First-principles data

Compound; Symmetry; System; Method; Result
LiHg₃; P6₃/mmc; -; PBEsol; "ρ 12.52 g/cc; energy relative to competing phases -9 meV/atom; density of states at the Fermi level 0.27 per eV per atom"
BaSrLa₄O₈; Pmc2₁; (010)-oriented surface; r²SCAN; surface energy per unit area 0.61 J m-2